Formula & Symmetry & Case & Functional & Remark & Result \\
\hline
Ba$_{4}$AuAg$_{2}$ & C2/m & (010) surface, 12.0 Å film & r²SCAN+SOC & doubtful: it includes the strain energy of another functional's geometry & surface energy γ 0.48 J m-2 \\
chalcopyrite cadmium germanium arsenide & - & Ag$_\text{Cd}$ center, 1 in 10 & MACE-MPA-0 (machine-learned potential) & - & ΔE$_{sub}$ 0.57 eV \\
Zr2Co2Sn & P4/mbm & - & r²SCAN+rVV10 & - & enthalpy of formation -0.37 eV atom⁻¹ \\
ordered Hf$_{0.2}$Zr$_{0.8}$Se$_{2}$ & C2/m & - & rVV10 & - & enthalpy of formation -1.31 eV atom⁻¹ \\
M'-gadolinium tantalate & - & Bi$_\text{Ta}$ center, 1 in 4 & PBEsol & - & ΔE$_{sub}$ 7.62 eV \\
GaAl$_{2}$AsSb$_{2}$ & I$\bar{4}$m2 & (100) surface, 10.6 Å film & r2SCAN & - & surface energy γ 0.66 J m-2 \\
ordered Hf$_{0.5}$Ti$_{0.5}$S$_{2}$ & Imma & - & SG4 & - & Θ$_{D}$ (elastic) 310.8 K \\
Ni$_{3}$Ga$_{7}$ & Im$\bar{3}$m & neutral v$_\text{Ga}$ center (7-fold site), 40-atom cell & HSE06 & - & density of states within about 0.4 eV of the Fermi energy 0.238 states/eV per atom \\
Mg2InCuAl3Ge2 & Amm2 & - & PBEsol & - & density of states within about 0.4 eV of the Fermi energy 0.320 states/eV per atom; excess enthalpy over a mechanical mixture of P$\bar{6}$2m Mg$_{3}$CuAl$_{3}$Ge$_{2}$ and P$\bar{6}$2m In$_{3}$CuAl$_{3}$Ge$_{2}$ 13.23 meV per atom \\
LiSb$_{3}$O$_{8}$ & P2$_{1}$/c & Zn$_\text{Li}$ center, 1 in 4 & PBEsol & - & ΔE$_{sub}$ 1.41 eV \\
TaWS$_{2}$Se$_{2}$ & P3m1 & neutral v$_\text{Ta}$ center, 24-atom cell, from the pure elements & r²SCAN+rVV10 & doubtful: it includes the strain energy of another functional's geometry & defect formation energy 4.29 eV \\
Pd$_{5}$SnAs$_{2}$ & Immm & - & mBEEF & doubtful: it includes the strain energy of another functional's geometry & enthalpy of formation -0.49 eV atom⁻¹ \\
copper germanate & - & Li$_\text{Cu}$ center in a sheet, 1 in 6 & r²SCAN+rVV10 & - & ionization potential 7.00 eV \\
SrRh$_{2}$Zn$_{2}$ & I4/mmm & (100) surface, 4.3 Å film & PBEsol & - & surface energy γ 1.18 J m-2 \\
CaF2-type cobalt disilicide & - & As$_\text{Co}$ center, 1 in 8 & OFR2 & doubtful: it includes the strain energy of another functional's geometry & ΔE$_{sub}$ 2.91 eV \\
Th$_{5}$Pb$_{3}$ & P6$_{3}$/mcm & Zr$_\text{Th}$ center (8-fold site), 1 in 20 & r2SCAN & - & lattice parameter a 9.504 Å; length of lattice vector c 6.489 Å; ⟨d$_{NN}$⟩ (dopant site, 8-fold coordination) 3.252 Å; relative change in volume per atom -1.450 % \\
VCl2I & Cmcm & - & optPBE-vdW & - & total magnetic moment per atom 0.50 μ_B/atom \\
TaRh4Al5 & P4/mmm & - & MACE-MPA-0 (machine-learned potential) & - & enthalpy of formation -0.92 eV atom⁻¹ \\
SrCuGe & I4$_{1}$md & - & PBEsol & - & atomic volume 22.2 Å3/atom \\
Cs$_{5}$CuAs$_{2}$ & R$\bar{3}$m & K$_\text{Cs}$ center (14-fold site), 1 in 20 & HSE06 & doubtful & calculated largest energy gap near the Fermi level 1.200 eV; calculated HOMO-LUMO gap 1.200 eV \\
Co$_{2}$Pt & C2/m & (100) surface, 15.4 Å film & BLYP & - & density of states within about 0.2 eV of the Fermi energy 1.171 states/eV per atom; spin polarization near E$_{F}$ -67.35 %; maximum local spin moment 1.930 Bohr magnetons \\
SnSi$_{10}$C & Pm & Al$_\text{Si}$ center (site 10 of 10), 1 in 40 & LDA & doubtful: it includes the strain energy of another functional's geometry & ΔE$_{sub}$ 0.87 eV \\
Cu5Sn & F-43m & Cd substituting for Sn, 1 in 4 & HSE06 & - & ΔE$_{sub}$ 0.12 eV \\
ScB$_{4}$ & P4/mbm & (100) surface, 3.5 Å film & PBEsol & - & density of states within about 0.2 eV of the Fermi energy 0.388 states/eV per atom \\
K2RuCl4Br2 & I4/mmm & (100) surface, 10.4 Å film & PBEsol & - & work function Φ 5.88 eV \\
Zr$_{2}$AlSi$_{2}$ & C2/c & - & PET-OMAD-S (machine-learned potential) & - & arithmetic mean of the Voigt and Reuss shear moduli 71.26 GPa; Young's modulus (Voigt–Reuss–Hill average) 179.4 GPa; ν$_{VRH}$ 0.259; v$_{L}$ (polycrystal) 6.434 km/s; v$_{t}$ (polycrystal) 3.671 km/s; Θ$_{D}$ (elastic) 475.4 K \\
Ca$_{2}$LaTaO$_{6}$ & C2/m & - & HSE06 & - & atomic volume 14.3 Å3/atom \\
ScZr$_{2}$Co & Pnma & - & MACE-MPA-0 (machine-learned potential) & - & min. optical phonon freq. at Γ (imag. as negative) 64.13 cm-1 \\
CBiO$_{3}$ & - & isolated sheet & HISS & - & ionization potential 6.20 eV \\
Li$_{2}$CdSiTeSe$_{3}$ & Cm & - & HSE06 & - & mean bond length at the Se site for 4-fold coordination 2.515 Å; mean bond length at the Te site for 4-fold coordination 2.688 Å \\
Ta2MoCo8Ni & P3m1 & neutral Mo-on-Ta antisite (next to 10 Co, 3 Ni and 3 Ta), 36-atom cell, from the pure elements & PET-OMat-S (machine-learned potential) & - & defect formation energy 0.86 eV \\
SrAgCrTe3 & P21/m & (010) surface, 8.4 Å film & HSE06 & - & calculated band gap 0.54 eV \\